DFT results

## amorphous InGaZnO4 of low density (5.24 g/cm³), O atom (bonded to 2 In and 2 Zn; 3.26 Å from the defect) at interstitial H (charge -1; as a hydroxyl; nearest metals Zn at 2.7 Å, In at 2.8 Å, Ga at 2.8 Å, In at 3.0 Å and Zn at 3.1 Å)
HSE06 on r2SCAN geometries results
remark: such values missed their lab check; a learned potential made the glass; metals trap two of the electrons, and in HSE06 such forms are almost never as stable as charge +1; includes a lasting rearrangement of the glass
C_Q(¹⁷O): 1.43 MHz

## free-standing (110) slab of polar orthorhombic (Pca21) HfO2 with 8 cation layers, polar axis ∥ c, 3 O removed and 3 NH put in instead at each surface of a 36 Å² cell
r2SCAN+rVV10 results
remark: not checked against measurements
effective coordination number in cation layer 1 from the surface, averaged over both faces: 5.3
effective coordination number in cation layer 2 from the surface, averaged over both faces: 5.9
effective coordination number in cation layer 3 from the surface, averaged over both faces: 6.8
effective coordination number in cation layer 4 from the surface, averaged over both faces: 6.7

## wurtzite gallium(III) nitride, F_N-As_N complex, energetically preferred configuration in each charge state
r²SCAN results
remark: not checked against measurements
relaxation volume at charge +2, Fermi level at the top of the valence band: 23.7 Å^3
defect relaxation volume in charge state +2 at EF = E_CBM: 35.2 Å^3
rate of change of the formation energy with equibiaxial tensile strain in (001), charge +2, Fermi level at the top of the valence band: -531 meV/%
minimum ∂E_form/∂ε over orientations, uniaxial tension along [100] with lateral relaxation, charge state +2, Fermi level at Ev: -186 meV/%
max ∂E_form/∂ε for [100] uniaxial stress, tension positive, maximum taken over orientations, charge state q = +2, εF = VBM: -165 meV/%

## the gas-phase ion-pair formation e⁻ + AlH2I → AlHI⁺ + H⁻ + e⁻
CCSD(T)//ωB97X-D3(BJ) results
remark: not checked against measurements
thermochemical reaction threshold ΔE(0 K): 9.89 eV

## oxygen–rhenium neutral-atom pair in isolation, lowest-energy state found, classical scattering from the repulsive branch, Re incident on O at rest, as a function of laboratory energy
scalar-relativistic r2SCAN results
remark: not checked against measurements
nuclear stopping cross section per target atom at a projectile energy of 1264 eV: 500 eV Å²
nuclear stopping cross section per target atom at a projectile energy of 3792 eV: 954 eV Å²
nuclear stopping cross section per target atom at a projectile energy of 12639 eV: 1700 eV Å²
nuclear stopping cross section per target atom at a projectile energy of 37916 eV: 2490 eV Å²

## α-aluminum oxide, P_O defect, μ_tot(q = 0) = 1 μB, μ_tot(q = -1) = 0 μB
HSE06 results
remark: such values missed their lab check
emission bandwidth at 0 K for electron capture by a center of charge 0: 0.73 eV
photoluminescence linewidth at 0 K for recombination of a valence-band hole with the defect in charge state -1: 0.71 eV

## polar orthorhombic (Pca21) Hf0.5Zr0.5O2 with Gd on 12.5% of the cation sites and Nb on 12.5% of the cation sites, stress-free, one quasi-random Hf12Zr12Gd4Nb4O64 cell, single domain, axis 1 the long one and 3 along the polarization as counted from fluorite
PBEsol results
remark: not checked against measurements; uncertain, as one strain is very soft
d33 piezoelectric coefficient: -3.2 pm/V
d31 piezoelectric coefficient: -4.7 pm/V
d32 piezoelectric coefficient: -2.6 pm/V
d15 piezoelectric coefficient: -4.2 pm/V
d24 piezoelectric coefficient: 11.0 pm/V

## Sc3SnC (space group #221), r2SCAN lattice parameters and atomic positions
r2SCAN + spin-orbit coupling + Boltzmann transport with a constant mean free path results
remark: not checked against measurements
transverse orbital magnetoresistance Δρ/ρ at Bλ = 100 T nm (averaged over three axes): 0.24 %
transverse orbital magnetoresistance Δρ/ρ at Bλ = 1000 T nm (averaged over three axes): 13 %
orbital magnetoresistance with field parallel to current (average of three axes, B times mean free path = 100 T nm): 0.048 %
orbital magnetoresistance with field parallel to current (average of three axes, B times mean free path = 1000 T nm): 1.6 %

## Co6/Ti(0001), lowest-energy geometry found, no chemical reaction with the support
RPBE results
remark: the same calculation in r2SCAN+rVV10 missed its lab check; a larger cell may hold a lower, longer shape; the slab's magnetism may be an artefact; its magnetic state differs between methods
−E_form per atom of the adsorbed cluster, relative to isolated adatoms (positive = stable): 0.08 eV
energy to remove one atom from the cluster as an isolated adatom: 0.08 eV
energy per atom relative to the bulk metal: -0.05 eV
per-atom atomisation energy of the adsorbed cluster into gas-phase atoms, leaving the clean slab: 4.40 eV
energy required to break up into separate 4- and 2-atom clusters on the surface: 0.15 eV
energy required to break up into separate 3- and 3-atom clusters on the surface: 0.18 eV

## Si0.5Ge0.5(100)-(2×1), with one H on each dimer atom, reaction Ge-H* + Si2H6 → Ge-SiH3* + SiH4, 1.22 nm² cell, gas at 10 Pa
transition-state theory on ωB97M-V//r2SCAN+rVV10 results
remark: r2SCAN+rVV10 missed its lab check on sticking probabilities; one random arrangement of the alloy; with estimated vibrations
log10(net TOF / s⁻¹) at 150 °C, without competing reactions: -23.8
log10(net TOF / s⁻¹) at 250 °C, without competing reactions: -19.1
log10(net TOF / s⁻¹) at 350 °C, without competing reactions: -15.8
log10(net TOF / s⁻¹) at 450 °C, without competing reactions: -13.4

## Ag_2 cluster on the clean wurtzite ZnO(10-10) surface, lowest-energy geometry found, no chemical reaction with the support
PBEsol results
remark: the same calculation in r2SCAN+rVV10 missed its lab check
−E_form per atom of the adsorbed cluster, relative to isolated adatoms (positive = stable): 0.82 eV
energy to remove one atom from the cluster as an isolated adatom: 1.64 eV
energy per atom relative to the bulk metal: 1.08 eV
per-atom atomisation energy of the adsorbed cluster into gas-phase atoms, leaving the clean slab: 2.01 eV

## gaseous Si2H4⁺, doublet, cation of: disilene
ωB97X-D3(BJ) results
bond distance d(Si–H): 1.469 Å
Si–Si interatomic distance: 2.217 Å

## O2 interstitial in amorphous Ga-Zn oxide with a cation ratio of Ga:Zn = 1:2, charge -1, as a superoxide ion, with O bonded to Zn at 2.11 Å, Zn at 2.33 Å, and O bonded to Zn at 2.15 Å
r²SCAN results
remark: a learned potential made the glass
r(O–O): 1.325 Å
highest harmonic frequency from a partial Hessian of the defect atoms only: 1181 cm-1
mean atoms-in-molecules (AIM) charge of that oxygen: -0.39 e

## hydroxylated (-111) surface of monoclinic ZrO2, with 4.5 bridging OH groups per nm², reaction Mo(NMe2)4 → Mo(NMe2)3* + NMe2* (with further changes of bonds; Mo(NMe2)4 = tetrakis(dimethylamido)molybdenum), supercell area of 1.33 nm²
rev-vdW-DF2//r2SCAN+rVV10 results
remark: r2SCAN+rVV10 missed its lab check on barriers; a lower path may exist; includes a rearrangement of the surface; its electronic state is in doubt
activation barrier relative to the adsorbed state: 1.06 eV

## copper–iodine neutral-atom pair in isolation, state: lowest found, ratio: interaction energy / unscreened nuclear repulsion energy
scalar-relativistic r2SCAN results
remark: not checked against measurements
screening function Φ(R = 2.2 Å): -0.000304

## amorphous In-Ga-Zn oxide (In:Ga:Zn = 4:2:3), O atom (bonded to 2 In, 1 Ga and 1 Zn; 3.81 Å from the defect) at an O vacancy (charge 0; the missing O was bonded to 3 In and 1 Zn; nearest metals Zn at 1.8 Å, In at 2.1 Å, In at 2.6 Å, In at 2.7 Å and Ga at 3.1 Å)
r²SCAN results
remark: not checked against measurements; a learned potential made the glass; with the core hole its sign may differ
O 1s BE shift (initial state only) vs. mean O BE of the defect-free film: 0.59 eV
initial-state chemical shift of the O 1s XPS binding energy from the same atom's defect-free value: -0.09 eV

## W_Ga with added H near the a-HfO2/a-InGa3Zn2O8 interface, 4.0 Å deep in a-InGa3Zn2O8, measured from interface 1
HISS results
remark: one site in one model; includes a wider rearrangement of the stack; not checked against measurements
H binding energy with EF at the valence band edge of a-InGa3Zn2O8 (free-atom reference, positive = bound): 6.44 eV
E_bind of H (isolated-atom reference, positive = stable against loss of the atom), EF at mid-gap of amorphous InGa3Zn2O8: 4.53 eV
energy released on binding a free H atom, with the Fermi level at the conduction-band minimum of amorphous InGa3Zn2O8: 2.12 eV

## gas-phase dissociative ionization e⁻ + GeMe3(OPh) → GeMe2(OPh) + CH3⁺ + 2 e⁻
r2SCAN-D4//ωB97X-D3(BJ) results
remark: not checked against measurements
thermochemical reaction threshold ΔE(0 K): 13.26 eV

## gas-phase dissociative electron attachment e⁻ + Li(MeCp) → Li + MeCp⁻
PBE0-D3(BJ)//ωB97X-D3(BJ) results
remark: not checked against measurements
thermochemical reaction threshold ΔE(0 K): 1.80 eV

## amorphous 1:3:2 indium-gallium-zinc oxide, O atom (bonded to 2 In, 1 Ga and 1 Zn; 3.38 Å from the defect) at interstitial H (charge +1; as a hydroxyl; nearest metals Zn at 2.4 Å, In at 2.4 Å, Zn at 2.5 Å, Zn at 2.7 Å and Zn at 2.7 Å)
r²SCAN results
remark: not checked against measurements; a learned potential made the glass; without the cell's charged background, about 0.2 eV higher per unit of positive charge; with the core hole its sign may differ
O 1s BE shift (initial state only) vs. mean O BE of the defect-free film: -0.10 eV
initial-state chemical shift of the O 1s XPS binding energy from the same atom's defect-free value: 0.02 eV

## L11 PtCu (space group R-3m), (10-10) top surface, current in that plane and perpendicular to [-12-10], single crystal with fully diffuse surfaces
r2SCAN + a Boltzmann size-effect model results
remark: not checked against measurements; its bulk resistivity comes from a calculation that missed its lab check
electrical resistivity as a 5 nm thin film at 295 K: 21.9 micro-ohm cm
electrical resistivity as a 10 nm thin film at 295 K: 13.6 micro-ohm cm
electrical resistivity as a 20 nm thin film at 295 K: 9.19 micro-ohm cm

## gas-phase reaction ZnH(OEt) → ZnH(OH) + C2H4
transition-state theory on r2SCAN-D4//PBE0-D3(BJ) results
remark: not checked against measurements
log10 of the high-pressure-limit rate constant in s⁻¹ at 200 °C: -13.2
log10 of the high-pressure-limit rate constant in s⁻¹ at 300 °C: -8.5
log10 of the high-pressure-limit rate constant in s⁻¹ at 400 °C: -5.2

## non-crystalline Si3N4 with 4.3 surface NH2 and 4.3 surface NH per square nanometer, reaction [CH2O3S]H* + RuO4 → [CH2O3S]ORuO2(OH)* at a full inhibitor layer of methanesulfonic acid (bound by MeSO3H + NH2* → CH3SO3* + NH3; 3.4 per nm²), less one molecule per cell,, supercell area of 1.16 nm²
optB88-vdW//r2SCAN+rVV10 results
remark: not checked against measurements; an unconfirmed saddle; its edge-sharing tetrahedra may be unusually reactive; one patch of a glass that a learned potential made; the slab has a lower form
transition-state energy relative to the separated reactants: 0.61 eV
activation barrier relative to the adsorbed state: 1.40 eV

## gas-phase reaction Hf(CH3O)3Cp + cyclo[CH2SiH2CH2SiH2] → Hf(CH2SiH2CH2SiH2OCH3)(CH3O)2Cp, second reactant: a molecular model of a carbosilane ring of two Si; surface modeled: a low-k organosilicate
transition-state theory with Eckart tunneling on ωB97M-V//ωB97X-D3(BJ) results
remark: not checked against measurements
log10 of the per-collision reaction probability at 100 °C in the high-pressure limit: -14.1
log10 of the per-collision reaction probability at 200 °C in the high-pressure limit: -12.7
log10 of the per-collision reaction probability at 300 °C in the high-pressure limit: -11.8
log10 of the per-collision reaction probability at 400 °C in the high-pressure limit: -11.1